Simulation summary

Within PBEsol, Pt5 on θ-TaN(0001) terminated by a full NH layer in place of the next N (most stable flat-lying geometry) (remark: a lower flat form between the capping groups may have been missed; an idealized termination) is found to have a minimum Pt–Pt distance within the cluster of 2.41 Å, a shortest bond length to surface H of 2.04 Å, a net atomic charge summed over the cluster, Bader method of -0.67 e, a net Hirshfeld spin moment of the cluster of 1.4 μ_B and a metal–support adhesion energy of the whole cluster, with the free cluster held in its adsorbed shape (positive if bound) of 1.89 eV.